First-principles data

r2SCAN meta-GGA run on In2Mo2O7(SeO3)2·H2O [C2/c] finished: E_f = -1.56 eV/atom
r2SCAN meta-GGA run on intermetallic MgAgZn4 [F-43m] finished: reflectance at 450 nm = 75 %, reflectance at 550 nm = 75 %, reflectance at 633 nm = 69 %, reflectance at 650 nm = 69 %